{"formula": "monoclinic HfO₂", "case": "nearest-neighbor Nb_{Hf}–Si_{Hf} pair, charge 0, spin 1/2, about C1 symmetry, nucleus: Nb with 7 O at 2.01 to 2.27 Å, part of the defect and with the most spin", "xc": "PBEsol on HSE06 geometries", "remark": "transition-metal guests' couplings missed their lab check; much of the isotropic part may be the PAW potential's error; the PAW potential put a test molecule's isotropic part far off; the orbital term is left out, and may be large", "⁹³Nb isotropic hyperfine coupling constant [MHz]": -141}